Computed values

1. hexagonal NiVP (#189), temperature: 1600: PET-OMat, by classical dynamics at 300 K coefficient of linear thermal expansion (CLTE) at room temperature from MD simulations using a universal machine-learning potential 11.8 ppm/K
2. tetragonal Sn2BiTe2 (#139), temperature: 800: PET-MAD, by classical dynamics at 300 K coefficient of linear thermal expansion (CLTE) at room temperature from MD simulations using a universal machine-learning potential 21.6 ppm/K
3. cubic lanthanum hexaboride (#221), temperature: 1600: PET-MAD, by classical dynamics at 300 K coefficient of linear thermal expansion (CLTE) at room temperature from MD simulations using a universal machine-learning potential 6.4 ppm/K